Calculated properties

β-Si₃N₄(0001) surface with OH and NH densities of 6.0 and 6.0 nm⁻², respectively, MoO2Br2 adsorbed, slab cell with a surface area of 1.50 nm² | ωB97M-V//r2SCAN+rVV10 (remark: not checked against measurements; the slab has a lower form) | ΔE_ads for the molecularly adsorbed state (negative = stable): -0.78 eV
monoclinic hafnium oxide, O-Si pair (Oᵢ–Si_{Hf}), lowest-energy structure taken separately for each charge | hybrid DFT (HSE06) (remark: not checked against measurements) | Ω_rel for q = -2 with EF at the valence-band maximum: -2.3 Å^3 | relaxation volume of the defect with charge -2, electron chemical potential at the CBM: -2.4 Å^3 | slope of defect formation energy vs. (001) biaxial tensile strain, charge state -2, Fermi level at VBM: 16 meV/% | formation energy change per unit tensile strain under [100] uniaxial stress, q = -2, EF at the valence band maximum: -23 meV/%
alpha-quartz silica, substitutional Au on the Si site (Au_{Si}), charge state -1 | DFT (r2SCAN) | net Bader charge of one silicon atom located 3.2 Å from the centre of the defect: 3.21 e | net Bader charge of one oxygen atom located 3.3 Å from the centre of the defect: -1.60 e | net Bader charge of one silicon atom located 3.7 Å from the centre of the defect: 3.21 e | net Bader charge of one silicon atom located 3.8 Å from the centre of the defect: 3.23 e | average Bader charge of 2 O atoms 3.9 Å from the defect center: -1.62 e | net Bader charge of one silicon atom located 4.3 Å from the centre of the defect: 3.22 e
NaCl-type AlN with 16.7% Ca and 16.7% Hf substitution on the cation sublattice, unstressed, disorder represented by a single Al₃₂Ca₈Hf₈N₄₈ quasirandom cell | DFT (PBEsol) (remark: the same calculation in r2SCAN+rVV10 missed its lab check) | energy difference from the wurtzite phase, E − E_wurtzite: 141.3 meV per formula unit
rhodium silicide (RhSi) in Pnma, randomly placed interstitial O atoms, concentration of 6.0 per 100 host sites | r2SCAN on PBEsol geometries (remark: many defects may have changed form on relaxing) | rough proportion of the projected density of states (PDOS) at the Fermi energy due to silicon: 11 % | rough proportion of the projected density of states (PDOS) at the Fermi energy due to rhodium: 86 % | rough proportion of the projected density of states (PDOS) at the Fermi energy due to oxygen: 2 %
pristine TiN(100), reaction [C6H6N]* + Ru(C6H6)(chd) → [C6H6N]Ru(C6H6)* + chd (Ru(C6H6)(chd) = (benzene)(1,3-cyclohexadiene)ruthenium) at a full inhibitor layer of aniline (bound by aniline → C6H6N* + ½ H2; 4.5 per nm²), less one molecule per cell,, 1.78 nm² surface unit cell, gas-phase pressure of 10 Pa | transition-state theory on r2SCAN+rVV10 (remark: not checked against measurements; a spectator ligand has slipped on or left its metal; an unconfirmed saddle; its electronic state is in doubt; the separated products may be too high; with estimated vibrations) | log10 of the net rate per site in s⁻¹ at 150 °C, ignoring competing reactions: -22.2 | log10 of the net rate per site in s⁻¹ at 250 °C, ignoring competing reactions: -18.2 | log10 of the net rate per site in s⁻¹ at 350 °C, ignoring competing reactions: -15.4
α-alumina in R3̄c, As in an interstitial position (Asᵢ), charge state +3, free-carrier scattering neglected, defect concentration 1 × 10²⁰ cm⁻³, directionally averaged | HSE06 (partly with r2SCAN force constants) + T-matrix and Boltzmann transport (remark: the same calculation in r2SCAN missed its lab check on dopants that give free carriers; the defect's scattering is probably a little low) | κL (300 K, massless defect, IFC perturbation only): 26.9 W m-1 K-1
cyclo[C(CH2CH3)CH2CH2CH2CH] adsorbed on Rh(111) | optB88-vdW//rev-vdW-DF2 (remark: the same calculation in rev-vdW-DF2 missed its lab check on binding energies) | adsorption Gibbs free energy ΔG_ads(T, p) at T = 200 °C and p = 10 Pa, harmonic approximation: -0.12 eV | adsorption Gibbs free energy ΔG_ads(T, p) at T = 300 °C and p = 10 Pa, harmonic approximation: 0.16 eV | adsorption Gibbs free energy ΔG_ads(T, p) at T = 400 °C and p = 10 Pa, harmonic approximation: 0.44 eV
interstitial F in amorphous In-Ga-Zn oxide (In:Ga:Zn = 3:1:1), at a site where it rests at charge -1 as a fluoride ion, with F bonded to Zn at 2.13 Å, In at 2.21 Å, Ga at 2.24 Å, Fermi level at the conduction band minimum, against ½F2 | HSE06 (relaxed in HSE06) (remark: a learned potential made the glass; not checked against measurements; one site in one model) | energy required to form the defect in charge state -1: -2.89 eV
bare Ru(0001), surface Ru atom (bonded to 9 Ru, and to C and S of the adsorbate; 0.2 Å above the adsorbate-free surface's top heavy atom) beside reacted thiophene (rearranged), coverage 0.99 per nm² | r2SCAN on r2SCAN+rVV10 geometries (remark: other products may be lower) | Ru Bader charge (ground state): 0.19 e | Ru Bader charge (core-hole state, incl. hole charge): -0.13 e
amorphous 4:2:3 indium-gallium-zinc oxide, H atom (neighbours Zn at 1.57 Å (which has 3 O), In at 2.14 Å (5 O); nearest O at 2.51 and 2.57 Å) at interstitial H (charge -1; as H on metal; nearest metals Zn at 1.6 Å, In at 2.1 Å, In at 2.9 Å, In at 3.0 Å and In at 3.1 Å) | HSE06 on r2SCAN geometries (remark: such values missed their lab check, which had only other elements; a learned potential made the glass; usually not the lowest form at this charge) | C_Q(²H): 0.069 MHz | EFG asymmetry parameter η: 0.30
amorphous 1:1:4 indium-gallium-zinc oxide, Ga atom (neighbours O at 1.81, 1.81 and 1.84 Å; H at 1.73 Å; nearest metal Zn at 2.72 Å; 1.73 Å from the defect) at an O vacancy holding two H (charge 0; as two H on metals; the missing O was bonded to 1 Ga and 2 Zn; nearest metals Zn at 1.8 Å, Zn at 1.9 Å, Ga at 2.4 Å, Zn at 3.3 Å and Ga at 3.3 Å) | HSE06 on r2SCAN geometries (remark: such values missed their lab check; a learned potential made the glass) | C_Q(⁷¹Ga): 19.7 MHz | EFG asymmetry parameter η: 0.59
Ru(0001)/a-HfO₂/Ru(0001), Hf atom (bonded to 5 O at 2.03 to 2.15 Å and 3 Ru at 3.05 to 3.57 Å; 2.8 Å into the amorphous HfO2 from the electrode's outer plane) in a stack | r2SCAN ΔSCF (remark: atoms' shifts narrowly missed their lab check; one small model of the interface; the stack has a lower, rebuilt form; a final state screened by an electron from the metal, up to 1 eV under the poorly screened one; the shift's zero is unsure by a few tenths of an eV; the frozen core made Hf's shifts 21% too large in test molecules) | hafnium 4f binding energy minus its average over the amorphous HfO₂ region 3 to 5.5 Å away from the metal: -0.34 eV
amorphous WO3 with 4.1 OH per nm² (a model of tungsten's native oxide), reaction O-H* + HfCl4 → O-HfCl3* + HCl at a full inhibitor layer of (dimethylamino)trimethylsilane (bound by SiMe3(NMe2) + H* → SiC3H9* + C2H7N; 2.7 per nm²), less one molecule per cell,, 1.46 nm² cell, gas at 10 Pa | transition-state theory on rev-vdW-DF2//r2SCAN+rVV10 (remark: not checked against measurements; from a constrained structure, not a true saddle; one patch of a glass that a learned potential made; with estimated vibrations) | Arrhenius parameter Ea for the rate constant from the adsorbed state at 250 °C: 1.63 eV | common logarithm of the forward reaction rate coefficient (per second, from the adsorbed state) at 250 °C: -2.7 | log10 of the probability of reaction per gas-surface collision at 250 °C: -11.9
Ag₂ScAl in Fm3̄m, r²SCAN geometry | HSE06 + Boltzmann transport with a constant mean free path (remark: not checked against measurements) | transverse orbital magnetoresistance ratio averaged over three axes for field times mean free path of 100 T nm: 0.83 % | transverse orbital magnetoresistance ratio averaged over three axes for field times mean free path of 1000 T nm: 45 % | orbital Δρ/ρ (B ∥ I, three-axis average, Bℓ = 100 T nm): 0.29 % | orbital Δρ/ρ (B ∥ I, three-axis average, Bℓ = 1000 T nm): 5.1 %
α-AlF3(01-12) with one added AlF3 unit, ligand transfer F* + HBr → Br* + HF, which hands Br to the added Al atom (originally bonded to 5 F), 1.92 nm² cell | rev-vdW-DF2//r2SCAN+rVV10 (remark: r2SCAN+rVV10 missed its lab check on barriers; the barrier may be largely the molecule's release from another site) | activation energy Ea, referenced to the adsorbed state: 1.45 eV | ETS − E_separated reactants: 0.62 eV | reverse barrier height referenced to the adsorbed products: 0.46 eV
CuAu-I ordered InGaAs2 in P-4m2, Si on Ga's site next to interstitial H, In and Ga in alternate (001) planes (the real alloy is mostly random), charge 0, Cs symmetry, local vibrational mode: the 2nd highest of 5, a bend or wag of H across its bond to Si | DFT (r2SCAN) | KE(defect H)/KE(mode): 0.99 | polar angle θ of the displacement relative to c (defect H): 90 °
the gas-phase dissociation AlPhCl⁻ → AlCl⁻ + Ph | ωB97M-V//ωB97X-D3(BJ) (remark: not checked against measurements) | dissociation energy (T = 0 K): 3.60 eV
O_i in a-InGaZnO₄, peroxide site, bond lengths at q = 0: O–Ga 1.95 and 2.16 Å on one end, O–Zn 1.99 Å and O–Ga 2.03 Å on the other | DD-PBE0 (remark: a learned potential made the glass; not checked against measurements, and a related check on crystals missed; one site in one model; includes a lasting rearrangement of the glass) | (2-/0) level's depth below the conduction band minimum: 0.92 eV | (2-/0) level relative to the valence band maximum: 2.68 eV
Mn-for-W substitution in a freestanding 2H-phase WS₂ monolayer | rev-vdW-DF2 | charge state with the lowest formation energy at midgap EF: 0.00 e
Si-N bond-breaking step in wet etching of hydrogen-rich nitride or polysilazane by aqueous HF₂⁻ (cluster model SiH₃-NHSiH₃), associative pathway, 3 additional explicit waters, etchant concentration 1 mol/L | B3LYP-D4/C-PCM (remark: this method missed its lab check; ωB97M-V's Si-N barriers are far below those from measured etch rates) | increase in Gibbs energy at 25 °C across the pair of points setting the barrier in ωB97M-V: 58.0 kJ mol⁻¹
magnesium oxide (MgO) in Fm3̄m, Li in an interstitial position (Liᵢ), charge state +1 | DFT (r2SCAN) | Li–O distance to the 4 nearest O neighbors: 1.78 angstrom | stretching force constant between lithium and each of its 4 nearest oxygen atoms: 5.8 eV/Å² | Li–Mg distance to the 4 nearest Mg neighbors: 2.06 angstrom | stretching force constant between lithium and each of its 4 nearest magnesium atoms: 5.8 eV/Å²
threefold-coordinated Ga atom with one dangling bond and three N neighbours, near the interface between Si₃N₄ and the polar faces of Al₀.₂₅Ga₀.₇₅N, in Al₀.₂₅Ga₀.₇₅N, 0.6 Å from the metal-polar Al₀.₂₅Ga₀.₇₅N(0001)/Si₃N₄ interface (no. 1) | hybrid DFT (HSE06) (remark: one site in one model; shallow levels aren't counted; the defect moves or rebonds away from this site) | lowest-energy charge state with the Fermi level at the Al₀.₂₅Ga₀.₇₅N valence band edge: 1 e | stable charge state at the CBM of Al₀.₂₅Ga₀.₇₅N: -1 e
vapor-phase ligand metathesis of SiHCl₃ with AlH₃ giving SiH₂Cl₂ and AlH₂Cl | ωB97X-D3(BJ) | reaction entropy change ΔS at 298 K and a pressure of 1 bar: 18.6 J/(mol K) | zero-point energy correction to the reaction enthalpy: 6.3 kJ mol⁻¹